Q: What does DFT (r2SCAN) give for VTi2Si6 [C222, No. 21]?
A: The electrical resistivity along the a axis at room temperature is 14 μΩ-cm, the ρ_b(300 K) is 13 μΩ-cm and the ρ (I ∥ c) at room temperature is 16 μΩ-cm.

Task: estimate the DFT (r2SCAN) result for Co2YSi2 [I4/mmm, No. 139].
Answer: electrical resistivity along the a axis at room temperature 16 μΩ-cm and ρ (I ∥ c) at room temperature 7.9 μΩ-cm

Q: What does DFT (r2SCAN) give for ZrSc2N3 [Immm, No. 71]?
A: The electrical resistivity along the a axis at room temperature is 11 μΩ-cm, the ρ_b(300 K) is 10 μΩ-cm and the ρ (I ∥ c) at room temperature is 12 μΩ-cm.

Task: estimate the DFT (r2SCAN) result for In8RhLa2 [P4/mmm, No. 123].
Answer: electrical resistivity along the a axis at room temperature 17 μΩ-cm and ρ (I ∥ c) at room temperature 41 μΩ-cm

Q: What does DFT (PBEsol) give for Pt5Pd2Mn [I4/mmm, No. 139]?
A: The electrical resistivity along the a axis at room temperature is 9.2 μΩ-cm and the ρ (I ∥ c) at room temperature is 15 μΩ-cm.

Q: What does PBEsol + spin-orbit coupling give for Au5Ba [P6/mmm, No. 191]?
A: The electrical resistivity along the a axis at room temperature is 45 μΩ-cm and the ρ (I ∥ c) at room temperature is 16 μΩ-cm.

Task: estimate the DFT (r2SCAN) result for NbS (niobium monosulfide) [P-6m2, No. 187].
Answer: electrical resistivity along the a axis at room temperature 24 μΩ-cm and ρ (I ∥ c) at room temperature 13 μΩ-cm

Q: What does DFT (r2SCAN) give for Zr4C2SbSe [P-6m2, No. 187]?
A: The electrical resistivity along the a axis at room temperature is 28 μΩ-cm and the ρ (I ∥ c) at room temperature is 91 μΩ-cm.

Task: estimate the DFT (r2SCAN) result for Zr2HfN3 [P-3m1, No. 164].
Answer: electrical resistivity along the a axis at room temperature 16 μΩ-cm and ρ (I ∥ c) at room temperature 18 μΩ-cm

Task: estimate the DFT (r2SCAN) result for eta-Ti3N2.
Answer: electrical resistivity along the a axis at room temperature 51 μΩ-cm and ρ (I ∥ c) at room temperature 30 μΩ-cm

Q: What does DFT (r2SCAN) give for zeta-Ti4N3?
A: The electrical resistivity along the a axis at room temperature is 47 μΩ-cm and the ρ (I ∥ c) at room temperature is 32 μΩ-cm.

Task: estimate the DFT (r2SCAN) result for CuHfSiAs [P4/nmm, No. 129].
Answer: electrical resistivity along the a axis at room temperature 12 μΩ-cm and ρ (I ∥ c) at room temperature 51 μΩ-cm

Task: estimate the DFT (r2SCAN) result for Zr5C4N [R-3m, No. 166].
Answer: electrical resistivity along the a axis at room temperature 18 μΩ-cm and ρ (I ∥ c) at room temperature 32 μΩ-cm

Task: estimate the DFT (r2SCAN) result for GaPdNd [Pnma, No. 62].
Answer: electrical resistivity along the a axis at room temperature 67 μΩ-cm, ρ_b(300 K) 60 μΩ-cm and ρ (I ∥ c) at room temperature 96 μΩ-cm

Task: estimate the DFT (r2SCAN) result for SrAl4 [I4/mmm].
Answer: electrical resistivity along the a axis at room temperature 16 μΩ-cm and ρ (I ∥ c) at room temperature 62 μΩ-cm

Q: What does PBEsol + spin-orbit coupling give for InAuNb4 [Cmmm, No. 65]?
A: The electrical resistivity along the a axis at room temperature is 17 μΩ-cm, the ρ_b(300 K) is 35 μΩ-cm and the ρ (I ∥ c) at room temperature is 22 μΩ-cm.

Task: estimate the DFT (r2SCAN) result for YScZn2Sn2 [P63/mmc].
Answer: electrical resistivity along the a axis at room temperature 22 μΩ-cm and ρ (I ∥ c) at room temperature 49 μΩ-cm

Task: estimate the DFT (r2SCAN) result for Ti3N [R-3c, No. 167].
Answer: electrical resistivity along the a axis at room temperature 110 μΩ-cm and ρ (I ∥ c) at room temperature 54 μΩ-cm

Q: What does DFT (r2SCAN) give for Zr4C3O [Cmmm]?
A: The electrical resistivity along the a axis at room temperature is 21 μΩ-cm, the ρ_b(300 K) is 16 μΩ-cm and the ρ (I ∥ c) at room temperature is 17 μΩ-cm.

Task: estimate the DFT (PBEsol) result for MnTiAs2 [P-3m1, No. 164].
Answer: electrical resistivity along the a axis at room temperature 41 μΩ-cm and ρ (I ∥ c) at room temperature 24 μΩ-cm

Q: What does DFT (r2SCAN) give for PdMg3Y3Ge2 [P-62m, No. 189]?
A: The electrical resistivity along the a axis at room temperature is 91 μΩ-cm and the ρ (I ∥ c) at room temperature is 21 μΩ-cm.

Q: What does DFT (r2SCAN) give for YAl2Si2 [P-3m1]?
A: The electrical resistivity along the a axis at room temperature is 10 μΩ-cm and the ρ (I ∥ c) at room temperature is 110 μΩ-cm.

Q: What does DFT (r2SCAN) give for YGe2 [Cmmm, No. 65]?
A: The electrical resistivity along the a axis at room temperature is 55 μΩ-cm, the ρ_b(300 K) is 87 μΩ-cm and the ρ (I ∥ c) at room temperature is 43 μΩ-cm.
In the lab, YGe2 (phase not stated) shows a resistivity of 98 μΩ cm (298 K).

Q: What does DFT (r2SCAN) give for hexagonal titanium diboride?
A: The electrical resistivity along the a axis at room temperature is 6.2 μΩ-cm and the ρ (I ∥ c) at room temperature is 7.9 μΩ-cm.
Experiment gives it a resistivity of 6.6 μΩ cm (single crystal, 298 K) and a resistivity of 6.5 μΩ cm (single crystal, along c, 293 K).

Q: What does DFT (r2SCAN) give for GaPdY [Pnma, No. 62]?
A: The electrical resistivity along the a axis at room temperature is 37 μΩ-cm, the ρ_b(300 K) is 38 μΩ-cm and the ρ (I ∥ c) at room temperature is 67 μΩ-cm.

Q: What does DFT (PBEsol) give for Ni2Co [Immm, No. 71]?
A: The electrical resistivity along the a axis at room temperature is 1.7 μΩ-cm, the ρ_b(300 K) is 1.9 μΩ-cm and the ρ (I ∥ c) at room temperature is 1.9 μΩ-cm.

Q: What does DFT (r2SCAN) give for Ni2BaGe [Pmmn, No. 59]?
A: The electrical resistivity along the a axis at room temperature is 16 μΩ-cm, the ρ_b(300 K) is 12 μΩ-cm and the ρ (I ∥ c) at room temperature is 190 μΩ-cm.

Task: estimate the DFT (r2SCAN) result for RhTi2 [I4/mmm, No. 139].
Answer: electrical resistivity along the a axis at room temperature 8.2 μΩ-cm and ρ (I ∥ c) at room temperature 16 μΩ-cm

Q: What does DFT (r2SCAN) give for Zr3GeN [Cmcm, No. 63]?
A: The electrical resistivity along the a axis at room temperature is 20 μΩ-cm, the ρ_b(300 K) is 80 μΩ-cm and the ρ (I ∥ c) at room temperature is 53 μΩ-cm.

Task: estimate the DFT (r2SCAN) result for AlCr3Nb2 [R-3m, No. 166].
Answer: electrical resistivity along the a axis at room temperature 18 μΩ-cm and ρ (I ∥ c) at room temperature 22 μΩ-cm

Task: estimate the DFT (r2SCAN) result for Ga4CuRhSc2 [Amm2, No. 38].
Answer: electrical resistivity along the a axis at room temperature 41 μΩ-cm, ρ_b(300 K) 19 μΩ-cm and ρ (I ∥ c) at room temperature 36 μΩ-cm

Q: What does DFT (r2SCAN) give for Cd3Sc [P63/mmc, No. 194]?
A: The electrical resistivity along the a axis at room temperature is 19 μΩ-cm and the ρ (I ∥ c) at room temperature is 19 μΩ-cm.